{"formula": "antiparallel PtS2 homobilayer with the stacking sequence AbC AcB", "case": "under a vertical pressure of 2 GPa, sites lettered from the bottom, anions in capitals", "xc": "r²SCAN+rVV10", "remark": "not checked against measurements", "spacing of the atomic planes bounding the van der Waals gap [angstrom]": 2.688, "Δφ (electrostatic potential in vacuum, above minus below) [mV]": 134.7, "ω_shear (rigid layers) [1/cm]": 24.8, "rigid-layer LBM frequency [1/cm]": 40.2, "mean on-site electrostatic potential of the top layer with respect to that of the bottom layer [mV]": 125.3, "interlayer charge transfer (electrons moved from the lower to the upper layer) [×10¹² cm⁻²]": -5.21}
{"formula": "thermally activated atomic layer deposition of Rh on rhodium (111) from (η⁵-C5H5)Rh(1,5-COD), CH3CH2I and H2 dosed in that order", "case": "doses: 10 Pa for 2 s then 100 Pa for 10 s then 100 Pa for 10 s, with 5 s purges, cod: 1,5-cyclooctadiene", "xc": "a mean-field microkinetic model on RPBE//rev-vdW-DF2 (worse than guessing on published processes)", "remark": "this model missed its lab check; the model has no sink for the precursor's carbon, so any that stays limits growth; no growth of Rh; that may be false, as this functional puts deposition too far uphill", "net Rh deposition per ALD cycle at 100 °C [atoms/nm²]": 0.00, "net Rh deposition per ALD cycle at 200 °C [atoms/nm²]": 0.00, "net Rh deposition per ALD cycle at 300 °C [atoms/nm²]": 0.00, "net Rh deposition per ALD cycle at 400 °C [atoms/nm²]": 0.00}
{"formula": "fluorinated α-Al2O3(0001), with 5.1 terminal F and 5.1 bridging F per nm²", "case": "recoil ejection of AlF from the surface, kick along the outward normal to the group AlF as a whole, which has 2 Al-O and 1 Al-F bonds to the surface and whose Al lies 1.61 Å below the highest atom, 1.37 nm² cell at 0 K, one trajectory after a recoil of 14.15 eV", "xc": "r²SCAN molecular dynamics", "PE gain (t = 7.04 fs) [eV]": 1.80, "PE gain (t = 14.48 fs) [eV]": 4.87, "PE gain (t = 23.37 fs) [eV]": 7.97, "PE gain (t = 37.62 fs) [eV]": 9.89, "PE gain (t = 50.63 fs) [eV]": 10.59, "PE gain (t = 66.79 fs) [eV]": 11.05}
{"formula": "SiH2Cl⁺ formation from gas-phase SiH2Cl2 (e⁻ + SiH2Cl2 → SiH2Cl⁺ + Cl + 2e⁻)", "xc": "ωB97M-V//ωB97X-D3(BJ)", "remark": "not checked against measurements", "reaction threshold energy from thermochemistry at 0 K [eV]": 12.53}
{"formula": "polar orthorhombic HfO2 (Pca2₁) with N on 3.12% of anion sites, charge-compensated by vacancies on 1.56% of O sites", "case": "(111) film at 0% biaxial strain, Hf32O61N2 cell, single domain, axis 1 the long one and 3 along the polarization as counted from fluorite", "xc": "r²SCAN+rVV10", "remark": "not checked against measurements", "elastic stiffness C11 [GPa]": 407, "elastic stiffness C22 [GPa]": 411, "elastic stiffness C33 [GPa]": 415, "elastic stiffness C23 [GPa]": 137, "elastic stiffness C13 [GPa]": 121, "elastic stiffness C12 [GPa]": 157}
{"formula": "a-SiO2 (4.1 OH/nm²)", "case": "reaction O-H* + HfI4 → O-HfI3* + HI at a full inhibitor layer of butylphosphonic acid (bound by BuPO3H2 + OH* → PC4H10O3* + H2O; 3.4 per nm²), 1.45 nm² cell, gas at 10 Pa", "xc": "transition-state theory on rev-vdW-DF2//r²SCAN+rVV10", "remark": "not checked against measurements; an unconfirmed saddle; one patch of a glass that a learned potential made; the separated products may be too high; the slab has a lower form; with estimated vibrations", "log10(r_net / s⁻¹) per site at 150 °C, competing reactions neglected": -17.4, "log10(r_net / s⁻¹) per site at 250 °C, competing reactions neglected": -13.8, "log10(r_net / s⁻¹) per site at 350 °C, competing reactions neglected": -11.7}
{"formula": "bare Ru(0001) surface", "case": "tetrakis(ethylmethylamido)hafnium adsorbed on a full inhibitor layer of pyridine (bound by pyridine → pyridine*; 2.5 per nm²), less one molecule per cell,, 1.57 nm² cell", "xc": "transition-state theory on r²SCAN+rVV10", "remark": "not checked against measurements; with estimated vibrations", "Arrhenius activation energy of molecular desorption at 250 °C [eV]": 1.30, "log10 of the desorption prefactor of the molecularly adsorbed species in s⁻¹ at 250 °C": 20.4, "log10 of the molecular desorption rate constant in s⁻¹ at 150 °C": 5.0, "log10 of the molecular desorption rate constant in s⁻¹ at 250 °C": 8.0, "log10 of the molecular desorption rate constant in s⁻¹ at 350 °C": 9.9}
{"formula": "amorphous Si3N4 surface with 4.3 NH2 nm⁻² and 4.3 NH nm⁻²", "case": "reaction N-H* + Hf(OtBu)4 → N-Hf(OtBu)3* + tBuOH (Hf(OtBu)4 = tetrakis(tert-butoxo)hafnium) at a full inhibitor layer of butanal (bound by butanal → C4H8O*; 0.9 per nm²), 1.16 nm² cell", "xc": "HSE06-D3(BJ)//r²SCAN+rVV10", "remark": "not checked against measurements; an unconfirmed saddle; crowded by its periodic images; its edge-sharing tetrahedra may be unusually reactive; one patch of a glass that a learned potential made; the slab has a lower form", "activation barrier from the adsorbed state [eV]": 0.71}
{"formula": "Co at the Σ27 (115)[1-10] symmetric tilt grain boundary in fcc Cu", "case": "substituting for Cu, 3.01 solute atoms per nm²", "xc": "r²SCAN + Landauer transport", "remark": "this method missed its lab check on pure metals' clean boundaries; may depend on the cell's size; the solute hardly binds there; the solute's site lies off the boundary plane; the functionals differ widely on the added resistance; what a magnetic solute adds depends strongly on the functional; may not be converged; the boundary changed form in its last relaxation", "RA of the spin-up channel alone [fΩ m²]": 0.252, "AR_↓ [fΩ m²]": 0.515}
{"formula": "amorphous In-Ga-Zn oxide (In:Ga:Zn = 1:3:2)", "case": "O atom (of a hydroxyl; neighbours Ga at 1.94 Å (which has 5 O), Zn at 2.00 Å (4 O); H at 0.969 Å; 0.97 Å from the defect) at interstitial H (charge -1; as a hydroxyl; nearest metals Ga at 2.4 Å, Zn at 2.5 Å, In at 3.1 Å, Ga at 3.4 Å and Zn at 3.7 Å)", "xc": "HSE06 on r²SCAN geometries", "remark": "such values missed their lab check; a learned potential made the glass; it may ionize in a larger cell; metals trap two of the electrons, and in HSE06 such forms are almost never as stable as charge +1; the sign means little, as η is near 1", "electric quadrupole coupling constant C_Q of the O-17 nucleus [MHz]": 7.16, "electric-field-gradient (EFG) asymmetry η": 0.98}
{"formula": "reaction C6H6* → CHCHCHCHCHCH* on Ni(111)", "xc": "rev-vdW-DF2", "remark": "this method missed its lab check", "energy barrier for the surface reaction from the adsorbed initial state [eV]": 1.14, "energy of the activated complex relative to the reactant in the gas phase [eV]": -0.65}
{"formula": "wurtzite GaN", "sg": "P63mc", "case": "interstitial Pt, net spin 0 μB at charge +4 and 1 μB at charge +3", "xc": "DFT-HSE06", "remark": "one charge is never the lowest (negative U); the carrier changes its orbital on the way; from an extrapolated curve; such barriers missed their lab check, and real ones can be far lower", "electron capture barrier Eb (classical, CCD, initial charge state q = +4) [eV]": 1.32}
{"formula": "a-GaZnO (Ga:Zn = 1:1)", "case": "H atom (neighbours Zn at 1.59 Å (which has 4 O); nearest O at 2.61 and 2.66 Å) at interstitial H (charge -1; as H on metal; nearest metals Zn at 1.6 Å, Ga at 2.6 Å, Zn at 2.6 Å, Zn at 3.0 Å and Ga at 3.1 Å)", "xc": "LAK on r²SCAN geometries", "remark": "such values missed their lab check, which had only other elements; a learned potential made the glass; usually not the lowest form at this charge", "²H QCC (C_Q) [MHz]": 0.065, "electric-field-gradient (EFG) asymmetry η": 0.04}
{"formula": "trimethylindium molecule adsorbed on the bare (110) surface of RuAl", "case": "coverage 1.00 per nm², intact", "xc": "rev-vdW-DF2", "remark": "the same calculation in r2SCAN+rVV10 missed its lab check; at best metastable, as a reacted form is lower in r2SCAN+rVV10", "energy of adsorption, negative when adsorption is favorable [eV]": -1.22}
{"formula": "TaBr2(ads) → TaBr(ads) + Br(ads) on Si-terminated TaSi2(10-12)", "xc": "harmonic transition-state theory on RPBE//rev-vdW-DF2", "log10 k_fwd (s⁻¹) at 200 °C": 10.3, "log10 k_fwd (s⁻¹) at 300 °C": 10.7, "log10 k_fwd (s⁻¹) at 400 °C": 10.9, "common logarithm of the rate constant of the back reaction in s⁻¹ per site, at 300 °C and unit coverages": 9.5}
{"formula": "dissociative electron ionisation of an isolated S(O)H2 molecule giving neutral S(O)H, H⁺ and 2 outgoing electrons", "xc": "ωB97M-V//ωB97X-D3(BJ)", "remark": "not checked against measurements", "reaction threshold energy from thermochemistry at 0 K [eV]": 15.82}